Simulation summary

| compound | symmetry | system | method | remark | result |
|---|---|---|---|---|---|
| NbAl3 | I4/mmm | dissolved Pd, rich limits set by the pure elements or spontaneous vacancies, ignoring other compounds | optB86b-vdW on r2SCAN geometries | the same calculation in r2SCAN missed its lab check | equilibrium E_a for Al-vacancy-assisted diffusion from the ground-state site, Nb-rich 3.72 eV; activation energy for Al-vacancy-mediated diffusion at equilibrium under Al-rich conditions, referenced to the most stable site 5.20 eV |
| platinum dialuminide | Fm-3m, no. 225 | solute Sn atoms, rich limits set by the pure elements or spontaneous vacancies, ignoring other compounds | RPBE on r2SCAN geometries | the same calculation in r2SCAN missed its lab check | equilibrium E_a for Al-vacancy-assisted diffusion from the ground-state site, Pt-rich 1.51 eV; activation energy for Al-vacancy-mediated diffusion at equilibrium under Al-rich conditions, referenced to the most stable site 3.49 eV |
| Ru₂Al₃ | I4/mmm, no. 139 | solute K atoms, rich limits set by the pure elements or spontaneous vacancies, ignoring other compounds | r2SCAN | this method missed its lab check; this route is in doubt | equilibrium E_a for Al-vacancy-assisted diffusion from the ground-state site, Ru-rich 3.02 eV; activation energy for Al-vacancy-mediated diffusion at equilibrium under Al-rich conditions, referenced to the most stable site 6.22 eV |
| rhodium aluminide | Pm-3m, no. 221 | solute Sb atoms, rich limits set by the pure elements or spontaneous vacancies, ignoring other compounds | RPBE on r2SCAN geometries | the same calculation in r2SCAN missed its lab check; this route is in doubt | equilibrium E_a for Al-vacancy-assisted diffusion from the ground-state site, Rh-rich 1.42 eV; activation energy for Al-vacancy-mediated diffusion at equilibrium under Al-rich conditions, referenced to the most stable site 3.00 eV |